DFT results

formula & symmetry & method & result \\
\hline
CrW₂V₅ & I4/mmm & DFT-r2SCAN & atomic volume 13.7 Å³ per atom \\
GaGeMoO₆ & P4₂nm & r2SCAN+U shifted to the HSE06 gap & RI at 589 nm (polarization ⊥ c) 2.42; refractive index at 589 nm for light polarized along c 2.59 \\